Simulation summary

formula, case, functional, remark, result
cubic Y2O3, "Al interstitial defect, most stable configuration on the diffusion path", DFT (r2SCAN), a rival form or path lies close; not checked against measurements, "charge-state +1 relaxation volume, Fermi level pinned to the valence band edge 9.3 Å^3; V_rel (q = +1, E_F = CBM) 13.7 Å^3"
amorphous In-Ga-Zn oxide (In:Ga:Zn = 1:2:1), "O atom (neighbours Zn at 1.94 Å (which has 4 O), Ga at 1.98 Å (5 O), Zn at 2.08 Å (4 O), Ga at 2.15 Å (5 O); 2.52 Å from the defect) at an O vacancy (charge +2; the missing O was bonded to 1 In and 2 Zn; nearest metals Zn at 2.0 Å, In at 2.0 Å, Zn at 2.1 Å, Ga at 3.5 Å and In at 3.7 Å)", r²SCAN ΔSCF, "not checked against measurements; a learned potential made the glass; includes a lasting rearrangement of the glass; without the cell's charged background, about 0.2 eV higher per unit of positive charge", O 1s core-level binding energy shift relative to the O average in the defect-free film 0.36 eV
Me-amd/RuAl(110) (Al/Ru-terminated), "1.77 nm² cell, Me-amd: N,N'-dimethylacetamidinate", r²SCAN+rVV10//rev-vdW-DF2, not checked against measurements; the slab's lower magnetic state isn't used, "ΔE_f per adsorbate at θ = 0.6 nm⁻² (ref. CH4(g), NH3(g), H2(g)) 3.28 eV; ΔE_f per adsorbate at θ = 1.1 nm⁻² (ref. CH4(g), NH3(g), H2(g)) 3.21 eV; ΔE_f per adsorbate at θ = 1.7 nm⁻² (ref. CH4(g), NH3(g), H2(g)) 3.17 eV; ΔE_f per adsorbate at θ = 2.3 nm⁻² (ref. CH4(g), NH3(g), H2(g)) 3.23 eV; ΔE_f per adsorbate at θ = 2.8 nm⁻² (ref. CH4(g), NH3(g), H2(g)) 3.27 eV; ΔE_f per adsorbate at θ = 3.4 nm⁻² (ref. CH4(g), NH3(g), H2(g)) 3.39 eV"
reactant complex of the gas-phase ligand exchange NiCp(NO) + AlCl3 → NiCl(NO) + AlCpCl2, multiplicity: singlet, PW6B95-D3(BJ)//ωB97X-D3(BJ), not checked against measurements; spin-contaminated, enthalpy relative to the separated reactants at 298 K -49.7 kJ/mol